r²SCAN on r²SCAN+rVV10 geometries gives one H2O molecule in amorphous Al2O3 (at one cell's lowest site, centred 2 Å from the nearest atom of the undisturbed glass, closest contact H to O 1.42 Å) (remark: not checked against measurements; a learned potential made the glass; for the intact gas, which may also react with the glass) a binding energy of the dissolved species in the host (free gas as zero, negative if bound) of -0.69 eV.
r2SCAN gives an extra Cu atom in borophosphosilicate glass with 3 B and 2 P per 14 Si (charge state 0, averaged over the lowest-energy site in each cell) (remark: not checked against measurements; the glass is a bond-switching model) a solution energy with respect to elemental bulk Cu of 2.84 eV and an E_sol (ref. free Cu atom) of -1.06 eV.
r²SCAN+rVV10 on rescaled r²SCAN geometries predicts that a phosphorus interstitial (P(i)) in wolfram (space group Im-3m) (most favorable position, P 6-fold coordinated by W, with respect to P in gaseous P2) (remark: not checked against measurements) has an E_sol (no ZPE) of 4.78 eV and a ZPE-corrected solution energy (ZPE from r2SCAN) of 4.84 eV.
r2SCAN predicts that a single interstitial Ir atom in a-W2C (atom relaxed after insertion at the largest voids, unweighted mean over sites) (remark: not checked against measurements; a learned potential made the glass; the glass settled further at some sites) has a solution energy with respect to elemental bulk Ir of 0.50 eV.
HSE06 on r²SCAN geometries gives a single interstitial K atom in a-Si2N2O (charge q = +1, E_F − E_VBM = E_g/2, mean of the per-cell minimum-energy sites) (remark: not checked against measurements; a learned potential made the glass; the guest binds to a flaw of the glass in some cells; the glass settled further in some cells) an E_sol (ref. free K atom) of -2.13 eV.
optB86b-vdW on r²SCAN geometries predicts that a substitutional copper impurity at the niobium site (CuNb) in Nb4N3 (space group I4/mmm) (most favorable crystallographically distinct site) (remark: not checked against measurements) has a defect formation energy of dissolved Cu, chemical potentials fixed by bulk Cu and bulk Nb of 2.51 eV.
optB86b-vdW on r²SCAN geometries gives Ga on Ti's site in TiSi2 (space group Fddd) (remark: not checked against measurements) a defect formation energy of dissolved Ga, chemical potentials fixed by bulk Ga and bulk Ti of 3.84 eV.
r2SCAN gives a substitutional titanium impurity at the aluminum site (TiAl) in scandium trialuminide (space group Pm-3m) (remark: not checked against measurements) a defect formation energy of dissolved Ti, chemical potentials fixed by bulk Ti and bulk Al of 0.56 eV.
PBEsol on r²SCAN geometries predicts that a substitutional tantalum impurity at the titanium site (TaTi) in pentatitanium trisilicide (space group P63/mcm) (energetically preferred inequivalent site, rich-limit μ set by the bulk elements or by vacancies forming spontaneously, secondary compounds excluded) (remark: not checked against measurements) has a Ta impurity formation energy in the Ti-rich limit, referenced to bulk Ta of 0.30 eV and a Ta impurity formation energy in the Si-rich limit, referenced to bulk Ta of -1.04 eV.
optB86b-vdW on r²SCAN geometries predicts that a substitutional cobalt impurity at the titanium site (CoTi) in titanium trialuminide (space group I4/mmm) (remark: not checked against measurements) has a defect formation energy of dissolved Co, chemical potentials fixed by bulk Co and bulk Ti of 1.32 eV.
r²SCAN+rVV10 on r²SCAN geometries predicts that an extra Sb atom in amorphous SiO2 (charge +2, Fermi level at mid-gap, mean over cells' lowest sites) (remark: not checked against measurements; a learned potential made the glass) has a solution energy with respect to elemental bulk Sb of 4.56 eV and an E_sol (ref. free Sb atom) of 1.77 eV.
r2SCAN predicts that an extra Mg atom in amorphous Al3O3N (charge +2, Fermi level at mid-gap, mean over cells' lowest sites) (remark: not checked against measurements; a learned potential made the glass; the glass settled further in some cells) has a solution energy with respect to elemental bulk Mg of -1.12 eV and an E_sol (ref. free Mg atom) of -2.83 eV.